r2SCAN+rVV10 predicts that Ta2Sb2S7 [No. 44] (at a temperature of 600 K) has a 50% quantile of the κ_L-weighted phonon frequency distribution of 35 cm^-1 and a 90% quantile of the κ_L-weighted phonon frequency distribution of 104 cm^-1.
r2SCAN meta-GGA gives Ba3In2O5Cl2 [No. 139] a strongest infrared line wavenumber of 240 cm^-1, an integrated intensity of the strongest infrared absorption band of 2062 km/mol, a combined IR intensity of all vibrational modes of 6409 km/mol and a frequency of the highest polar LO mode of 729 cm^-1.
r2SCAN meta-GGA predicts that ZnIn2O4 [Pnma] (at 300 K) has a median mean free path (MFP) of heat-conducting phonons of 28 nm, a median group velocity v_g of the heat carriers of 2.5 km s⁻¹ and a median relaxation time of heat-carrying phonons of 11 ps.
r2SCAN meta-GGA gives Na2PdCl4 [P4/ncc] an rms thermal displacement of Na atoms parallel to c at 298 K of 0.167 Å, a u_rms of Na perpendicular to c at 298 K of 0.178 Å, an rms thermal displacement of Pd atoms parallel to c at 298 K of 0.142 Å, a u_rms of Pd perpendicular to c at 298 K of 0.133 Å, an rms thermal displacement of Cl atoms parallel to c at 298 K of 0.178 Å and a u_rms of Cl perpendicular to c at 298 K of 0.147 Å.
HSE06 with spin–orbit coupling gives n-type carriers in YAg2SbS4 [No. 10] a peak thermoelectric power factor per relaxation time at 300 K of 13 ×10¹⁰ W/(m K² s), a peak thermoelectric power factor per relaxation time at 600 K of 40 ×10¹⁰ W/(m K² s) and a peak thermoelectric power factor per relaxation time at 900 K of 71 ×10¹⁰ W/(m K² s).
r2SCAN+rVV10 gives C4H14Cl4HgN2 [No. 14] a mean force-constant self-term for N of 966 N/m, a mean force-constant self-term for H of 241 N/m, a mean force-constant self-term for Hg of 98 N/m, a mean force-constant self-term for C of 824 N/m and a mean force-constant self-term for Cl of 47 N/m.
r2SCAN meta-GGA gives U3O8(OH)2 [No. 2] a low-frequency dielectric constant of 11.8.
HSE06 with spin–orbit coupling predicts that n-type carriers in Ba2YGaS5 [No. 2] has a Seebeck coefficient S at T = 300 K and doping concentration 1e+18 cm⁻³ of -434 μV/K, a Seebeck coefficient S at T = 300 K and doping concentration 1e+19 cm⁻³ of -241 μV/K and a Seebeck coefficient S at T = 300 K and doping concentration 1e+20 cm⁻³ of -84 μV/K.
r2SCAN+rVV10 gives BaSrTe2 [R-3m] (at 600 K) a third-order force as a percentage of the second-order force for classical thermal displacements of 29, a Γ_4ph as a percentage of Γ_total for heat-carrying phonons of 24 and a Wigner coherence term as a percentage of total κ_L of 4.
r2SCAN meta-GGA predicts that NiBe [No. 221] has a maximum phonon frequency of 522 cm^-1, a phonon band centre of 354 cm^-1, a θ_D (from mean phonon frequency) of 679 K, a largest gap in the phonon spectrum of 213 cm^-1, a zero-point energy of 65.8 meV/atom and a heat capacity per unit mass at constant volume and 298 K of 0.569 J/g·K.
r2SCAN meta-GGA predicts that YbCd [Pm-3m] has an average linear thermal expansion coefficient at 100 K of 15.1 10⁻⁶/K, an average linear thermal expansion coefficient at 200 K of 16.6 10⁻⁶/K, an average linear thermal expansion coefficient at 300 K of 17.0 10⁻⁶/K, an average linear thermal expansion coefficient at 400 K of 17.2 10⁻⁶/K, an average linear thermal expansion coefficient at 500 K of 17.3 10⁻⁶/K and an average linear thermal expansion coefficient at 700 K of 17.5 10⁻⁶/K.
r2SCAN+U gives Co4Nb2O9 [P-3c1] (at 300 K) a 50% quantile of the κ_L-weighted phonon frequency distribution of 68 cm^-1 and a 90% quantile of the κ_L-weighted phonon frequency distribution of 166 cm^-1.
r2SCAN with spin–orbit coupling gives holes in Sn(SCN)F [Pnma] a Seebeck coefficient S at T = 900 K and doping concentration 1e+18 cm⁻³ of 743 μV/K, a Seebeck coefficient S at T = 900 K and doping concentration 1e+19 cm⁻³ of 545 μV/K, a Seebeck coefficient S at T = 900 K and doping concentration 1e+20 cm⁻³ of 348 μV/K and a Seebeck coefficient S at T = 900 K and doping concentration 1e+21 cm⁻³ of 158 μV/K.
HSE06 hybrid DFT gives Ag2NiGeS4 [No. 1] an ion-clamped dielectric constant of 6.68, a refractive index (RI) of 2.58, a birefringence of 0.151, a reflectivity below the band gap of 0.195 and an electronic polarizability volume of 26.0 Å³ per formula unit.
HSE06 with spin–orbit coupling gives ReGaSi [No. 129] an intrinsic Seebeck coefficient at 300 K of 288 μV/K, an intrinsic Seebeck coefficient at 600 K of 90 μV/K and an intrinsic Seebeck coefficient at 900 K of 40 μV/K.
r2SCAN and HSE06 gives Mg6MnSe8 [No. 225] a frequency of the highest polar LO mode of 306 cm^-1.